r²SCAN shifted to the HSE06 gap run on Pr2SbO5F in P21/c, #14 finished: 589 nm refractive index along an indicatrix axis inclined at 12° to a = 1.97, index of refraction for b-polarized light (589 nm) = 1.98, n (λ = 589 nm, E at 44° to c) = 2.00